Calculated properties

Calculations on the 8-formula-unit perovskite SrZrO3 cell containing 2 Gd in place of Sr and 1 vacant Sr site (lowest-energy configuration found, zero stress, space group Pm) with r2SCAN+rVV10 (remark: not checked against measurements) yield a Gd-site ECoN of 7.7, a maximum displacement of gadolinium atoms from their ideal sites of 0.39 Å, an average Zr bond length of 2.096 Å, a minimum Zr bond distance d_min of 2.025 Å, a Zr-site ECoN of 5.9 and a maximum displacement of zirconium atoms from their ideal sites of 0.10 Å.
With r2SCAN+rVV10, we obtain for polar orthorhombic (Pca21) HfO2 with Gd on 12.5% of the cation sites and compensating vacancies on 3.12% of the O sites (lattice-matched to the polar phase's (001) plane under -2% biaxial strain, own minimum-energy orientation, cation disorder from a single Hf28Gd4O62 SQS) an effective coordination of Gd atoms of 6.8, an average bond length of Gd of 2.314 Å, an effective coordination of Hf atoms of 6.5, an average bond length of Hf of 2.119 Å, an effective coordination of O atoms of 3.3 and an average bond length of O of 2.133 Å.